Calculated properties

Compound; Space group; System; Functional; Remark; Result
NiCu₂Sn₄(001) surface; #12; 10.3 Å film; HSEsol; -; DOS within ~0.2 eV of E_F 0.301 states/eV per atom
Sc₄IrNi₂Cu; #166; -; r2SCAN+rVV10; -; DOS within ~0.4 eV of E_F 0.559 states/eV per atom
Ca₃Au₄; #148; point defect Ga_Au (site 1 of 3), 1 in 16; GAM; doubtful: it includes the strain energy of another functional's geometry; substitution energy 0.72 eV
WVS₃Te; #156; -; PBEsol+DMFT; -; "largest long-lived d-shell local moment in the paramagnetic state 0.746 μ_B; maximum equal-time d-shell moment 1.954 μ_B"